DFT results

r2SCAN gives monoclinic MgHg$_{2}$BeZn$_{2}$S$_{6}$ in Cm a mean electron mass of 0.21 m_e.
LDA predicts that Ti2PdTe3Se3 in R3 (on the lattice of PdPt2Te3Se3) has a density of states within about 0.2 eV of the Fermi level of 0.664 states/eV per atom.
PBEsol gives rhombohedral Pt$_{3}$In$_{2}$S$_{2}$ in R$\bar{3}$m (using the Rh$_{3}$In$_{2}$S$_{2}$ cell parameters) a phonon-limited resistivity at 300 K of 56 μΩ cm.
rev-vdW-DF2 gives trigonal NbMoS$_{3}$Se in P3m1 (uniaxial [11$\bar{2}$0] strain of -1.5%) a density of states within about 0.2 eV of the Fermi level of 0.495 states/eV per atom, an energy relative to the unstrained cell of 2.316 meV/atom and a uniaxial stress, positive in tension of -2.630 GPa.
TM predicts that tetragonal HfZr$_{3}$Pd$_{2}$ in P4mm has a density of states within about 0.4 eV of the Fermi level of 0.715 states/eV per atom.
LDA predicts that monoclinic Cu$_{3}$In$_{2}$RhO$_{6}$ in C2/m has a mean electron mass of 0.61 m_e.
DSH gives monoclinic C$_{2}$F$_{4}$ in P2$_{1}$/c (P = 4 GPa) a calculated smallest direct gap of 9.924 eV.
MACE-MPA-0 (machine-learned potential) predicts that cubic ZrFeRhGa in F$\bar{4}$3m has a shear modulus (Hill average) of 64.69 GPa, a Young's modulus (Hill average) of 171.2 GPa, an elastic constant C11 of 219.6 GPa, an elastic constant C12 of 132.9 GPa, an elastic constant C44 of 84.65 GPa and a Poisson's ratio (Hill average) of 0.324.